First-principles data

YScAlN3 (#12) / LAK (remark: doubtful: it includes the strain energy of another functional's geometry) / total energy with respect to the Imm2-ordered phase -2.257 meV/atom
In2Ga2AlP5 (#22) / PBEsol+D3(BJ) (remark: doubtful: it includes the strain energy of another functional's geometry) / total energy with respect to the Imm2-ordered phase -2.800 meV/atom
MgZnHgTe3 (#21) / r2SCAN+D3(BJ)-ATM (remark: doubtful: it includes the strain energy of another functional's geometry) / total energy with respect to the Imm2-ordered phase -0.470 meV/atom
MgZn2S3 (#8), ordered Cm structure / PBEsol+D3(BJ) (remark: doubtful: it includes the strain energy of another functional's geometry) / total energy with respect to the Imm2-ordered phase 4.077 meV/atom
BaSrZr2O6 (#123), P4/mmm ordered phase, 33% dissimilar pairs / r2SCAN+rVV10 (remark: doubtful: it includes the strain energy of another functional's geometry) / total energy with respect to the Imm2-ordered phase 10.11 meV/atom
LaLuAl2O6 (Pmma), Pmma order with 67% unlike pairs / GGA-PBE / total energy with respect to the Imm2-ordered phase 12.05 meV/atom
Sn2SiGeO8 (#71) / LAK (remark: doubtful: it includes the strain energy of another functional's geometry) / total energy with respect to the Imm2-ordered phase 1.578 meV/atom
TaNbSb2 (#1), ordered Cm structure / HSEsol (remark: doubtful: it includes the strain energy of another functional's geometry) / total energy with respect to the Imm2-ordered phase 1.546 meV/atom